First-principles data

- N4 Si3, PKA on the Si sublattice, β-Si3N4 type, single 39.1 eV recoil event from a site 4-fold coordinated by N, 182-atom simulation cell at 0 K, initial velocity ≈3° from antiparallel to one atom-to-neighbor bond vector, 68° from head-on with a bonded atom and 87° from the c-axis, N lying 4.8 Å along the initial line of flight and 1.4 Å off it: r²SCAN (remark: not checked against measurements) excess energy of the relaxed damaged cell over the undamaged cell 17.71 eV
- Al2O3, recoiling O atom, corundum structure, bonded to 4 Al, 190-atom cell at 0 K, kicked about 3° off the line of one of its bonds, towards that neighbour, 3° from pointing at a bonded neighbour, 120° from the c axis, on a line that passes 0.1 Å from the Al atom 1.9 Å ahead: r2SCAN molecular dynamics (remark: not checked against measurements) stored defect energy after relaxation (42.8 eV PKA) 6.00 eV